| compound | symmetry | system | theory | result |
|---|---|---|---|---|
| Ti3InAl2 | P4/mmm, No. 123 | - | DFT (PBEsol) | lowest optical phonon at the zone centre (negative if imaginary) 97.23 cm⁻¹ |
| Cu2HfSe2Te | C2/m, No. 12 | (110) slab, 3.8 Å film | optB88-vdW | computed smallest direct gap 1.122 eV |